## Rb3VO3Se (R3c)
DFT-HSE06 results
calculated min. direct gap: 4.23 eV
calculated E_gap with SO coupling: 4.15 eV

## Li2ZnRhF8 (Cmmm)
DFT-r2SCAN results
calculated min. direct gap: 0.39 eV

## C9H19B10N (P-1)
r2SCAN+rVV10 results
calculated min. direct gap: 4.35 eV

## HfZr3O8 (P1)
DFT-HSE06 results
calculated min. direct gap: 5.74 eV
calculated E_gap with SO coupling: 5.53 eV
calculated smallest direct gap including spin–orbit coupling (SOC): 5.73 eV

## CaCu2O4 (Pbcm)
DFT-HSE06 results
calculated min. direct gap: 2.20 eV
calculated E_gap with SO coupling: 2.15 eV

## TlNiSbCl6 (P312)
DFT-HSE06 results
calculated min. direct gap: 3.29 eV
calculated E_gap with SO coupling: 3.09 eV

## SrCa3O4 (Pm-3m)
DFT-HSE06 results
calculated min. direct gap: 5.02 eV
calculated E_gap with SO coupling: 4.98 eV

## KNaYCl5 (C2/c)
DFT-HSE06 results
calculated min. direct gap: 6.23 eV
calculated E_gap with SO coupling: 6.22 eV